DFT results

compound	space group	case	method	remark	result
MoPt	Pmma	(100) surface, 4.5 Å film	DFT-PBE	-	density of states within about 0.2 eV of the Fermi energy 1.252 states/eV per atom
RhAl3	Pm-3m, #221	-	DFT-PBE	-	density of states within about 0.2 eV of the Fermi energy 0.312 states/eV per atom; average band velocity magnitude at EF 6.139 10⁵ m/s
TiSSe	P6_3mc, #186	-	DFT (LDA)	doubtful	density of states within about 0.2 eV of the Fermi energy 0.282 states/eV per atom
CoPtSi2	Pmc21	(010) surface, 11.8 Å film	DFT (LDA)	-	density of states within about 0.2 eV of the Fermi energy 0.322 states/eV per atom
Ti2GaAs3	P-6m2	(11-20) surface, 7.2 Å film	DFT-PBE	-	density of states within about 0.2 eV of the Fermi energy 0.478 states/eV per atom
WMoN2	P3m1, #156	(11-20) surface plane, 8.7 Å thick film	DFT-PBEsol	-	density of states within about 0.2 eV of the Fermi energy 0.562 states/eV per atom
ScBC	-	(11-20) slab, ca. 7 Å thick	DFT-PBEsol	-	density of states within about 0.2 eV of the Fermi energy 0.438 states/eV per atom
SiC	P63/mmc	-	WC	-	density of states within about 0.2 eV of the Fermi energy 0.115 states/eV per atom
CrN (chromium(III) nitride)	P-6m2, #187	(11-20) surface plane, 6.7 Å thick film	DFT-PBE	-	density of states within about 0.2 eV of the Fermi energy 0.975 states/eV per atom
Nb2WCN2	Amm2, #38	(010) surface plane, 4.4 Å thick film	DFT-PBE	-	density of states within about 0.2 eV of the Fermi energy 0.761 states/eV per atom
NbTi	Cmmm, #65	(100) surface plane, 9.7 Å thick film	DFT (LDA)	-	density of states within about 0.2 eV of the Fermi energy 1.410 states/eV per atom
InAl3As4	I4/mmm	(100) surface, 5.4 Å film	DFT (LDA)	-	density of states within about 0.2 eV of the Fermi energy 0.463 states/eV per atom
Ni2GeSi	Pmc2_1, #26	(010) surface plane, 11.5 Å thick film	DFT-PBE	-	density of states within about 0.2 eV of the Fermi energy 0.532 states/eV per atom
Zr2Ag	I4/mmm, #139	(001) surface plane, 12.1 Å thick film	DFT-PBE	-	density of states within about 0.2 eV of the Fermi energy 1.426 states/eV per atom
PtNi6	C2/m, #12	(100) surface plane, 5.0 Å thick film	DFT-PBE	-	density of states within about 0.2 eV of the Fermi energy 1.724 states/eV per atom; degree of spin polarisation around EF -77.51 %; largest local spin magnetic moment μ_spin 0.768 Bohr magnetons
PtPdSi2	Pmc21	-	DFT-r2SCAN	-	density of states within about 0.2 eV of the Fermi energy 0.232 states/eV per atom
PdNiSi2	-	(010) slab, slab thickness of about 12 Å, indexed in the ordered cell, Pd atoms nearest the surface replaced with Ir	optB88-vdW	-	density of states within about 0.2 eV of the Fermi energy 0.427 states/eV per atom
antifluorite diiridium phosphide	-	-	WC	-	density of states within about 0.2 eV of the Fermi energy 0.312 states/eV per atom; average band velocity magnitude at EF 9.623 10⁵ m/s
PbSi4C4Sn	R3m	sheet, 2 layers	DFT-PBE	-	density of states within about 0.2 eV of the Fermi energy 0.153 states/eV per atom
Fe2CoNi	P4/mmm, #123	(110) surface plane, 6.1 Å thick film	DFT-PBEsol	doubtful: the cells may differ in a second way, such as a distortion that only some of them made, so their differences needn't come from the stated change	density of states within about 0.2 eV of the Fermi energy 0.921 states/eV per atom; degree of spin polarisation around EF -65.78 %
NiSi	-	(010) film, about 10 Å thick	AM05	-	density of states within about 0.2 eV of the Fermi energy 0.359 states/eV per atom
TiNbSi4	F222, #22	(110) surface plane, 4.1 Å thick film	DFT-PBEsol	doubtful	density of states within about 0.2 eV of the Fermi energy 0.763 states/eV per atom
HfTiN2	P4/mmm, #123	(110) surface plane, 8.8 Å thick film	DFT-PBE	-	density of states within about 0.2 eV of the Fermi energy 0.500 states/eV per atom
ZrS (zirconium monosulfide)	P6_3/mmc, #194	(10-10) surface plane, 8.7 Å thick film	DFT-PBEsol	-	density of states within about 0.2 eV of the Fermi energy 0.885 states/eV per atom
ZrTiS2	P4mm, #99	(110) surface plane, 4.9 Å thick film	DFT-PBEsol	-	density of states within about 0.2 eV of the Fermi energy 0.670 states/eV per atom
GeSi4C	Imm2, #44	(010) surface plane, 3.7 Å thick film	revPBE	-	density of states within about 0.2 eV of the Fermi energy 0.372 states/eV per atom
Ti2ZrCN2	I4mm, #107	-	DFT-PBEsol	-	density of states within about 0.2 eV of the Fermi energy 0.329 states/eV per atom
TaTi2Se6	C2/m, #12	-	rVV10	-	density of states within about 0.2 eV of the Fermi energy 0.481 states/eV per atom
CoCu	P-6m2, #187	(11-20) surface plane, 4.9 Å thick film	DFT-PBEsol	-	density of states within about 0.2 eV of the Fermi energy 1.163 states/eV per atom; largest local spin magnetic moment μ_spin 1.819 Bohr magnetons
Zr3Ti2C5	C2/m, #12	(010) surface plane, 6.9 Å thick film	DFT-PBE	-	density of states within about 0.2 eV of the Fermi energy 0.207 states/eV per atom
YRh2Si2	I4/mmm, #139	-	DFT-r2SCAN	-	density of states within about 0.2 eV of the Fermi energy 0.411 states/eV per atom
Ga2AuBi3	P6/mmm, #191	-	DFT-PBEsol	-	density of states within about 0.2 eV of the Fermi energy 0.483 states/eV per atom